First-principles data

crystal & symmetry & system & functional & density of states within about 0.2 eV of the Fermi level [states/eV per atom] & spin polarisation near the Fermi level [%] & largest spin moment on one atom [μB] \\
\hline
orthorhombic Co₃Si & Cmcm & (001) face, 3.6 Å thick layer & HSE06 & 0.263 & 11.30 & 1.870 \\